Simulation summary

When a neutral Ga-on-In antisite (site 3 of 3) in In3Ga2As5 in Cm (30-atom cell, from the pure elements) is calculated with SevenNet-0 (machine-learned potential), the formation energy is -0.21 eV.
We ran DFT (PBE) on a Cd-for-Ag substitution (site 2 of 2) in Ag3Cu3N2 in P-4m2 (1 in every 12 substituted) and found that its substitution energy is 0.43 eV.
When Cr3B4 in Immm is calculated with DFT (PBEsol), the density of states within about 0.2 eV of the Fermi level is 0.649 states/eV per atom.
We ran DFT (PBEsol) on the (100) surface of α-cristobalite-like CO2 in P4_12_12 (6.0 Å slab) and found that its ionization energy is 8.30 eV.